First-principles data

Mn<sub>23</sub>C<sub>6</sub> in #225 by DFT-r2SCAN → shortest Mn–C bond length 2.05 angstrom, minimum Mn–Mn interatomic distance 2.45 angstrom
Hf<sub>2</sub>SbTe<sub>2</sub> in #166 by r²SCAN+rVV10 → shortest Hf–Sb bond length 2.88 angstrom, shortest Hf–Te bond length 2.88 angstrom